{"formula": "Ti4AuC2Sb", "sg": "P-6m2", "xc": "r2SCAN", "L* value": 76, "CIELAB a*": 6, "CIE b*": 8, "CIELAB chroma C*": 10}
{"formula": "AgScTe2", "sg": "P-3m1", "xc": "r2SCAN shifted to the HSE06 gap with spin–orbit coupling", "refractive index in the long-wavelength limit": 3.49, "ε_∞": 12.2, "RI at 589 nm": 4.34, "optical anisotropy Δn in the long-wavelength limit": 0.069, "optical birefringence at 589 nm": 0.844, "energy at which direct absorption first reaches 1 per micrometre [eV]": 1.46}
{"formula": "EuP5O14", "sg": "P21/c", "xc": "r2SCAN", "magnetisation μ_0M [T]": 0.27}
{"formula": "Ca3Zn2Ga2", "sg": "Pbcm", "xc": "r2SCAN", "number of electrons in occupied 3d states per Zn atom": 10, "band center ε_3d − E_F of occupied Zn states [eV]": -7.52, "number of electrons in occupied 4s states per Ga atom": 1.6, "band center ε_4s − E_F of occupied Ga states [eV]": -6.12, "number of electrons in occupied 4p states per Ga atom": 3.6, "band center ε_4p − E_F of occupied Ga states [eV]": -1.80}
{"formula": "Ba3SrBiO6", "sg": "R-3", "xc": "r2SCAN", "number of electrons in occupied 2p states per O atom": 5.2, "oxygen 2p band centre (filled states only, valence band top at zero) [eV]": -2.59}
{"formula": "PdAgAu", "sg": "C2/m", "xc": "r2SCAN", "mean Pd Bader volume [Å³]": 15.9, "mean Ag Bader volume [Å³]": 15.6, "mean Au Bader volume [Å³]": 18.0}
{"formula": "KMgMnBr6", "sg": "P-31c", "xc": "r2SCAN+U+rVV10", "magnetization M [Bohr magnetons per atom]": 0.4}
{"formula": "CaV3O8", "sg": "C2/m", "xc": "GW (G₀W₀@r2SCAN)", "theoretical direct band gap [eV]": 1.63, "theoretical fundamental gap including spin–orbit effects [eV]": 1.53, "energy separation between the spin-up and spin-down valence band maxima [eV]": 1.87, "magnitude of the conduction-band-edge exchange splitting [eV]": 0.46, "Z(VBM)": 0.68, "quasiparticle renormalization factor Z at the CBM": 0.70}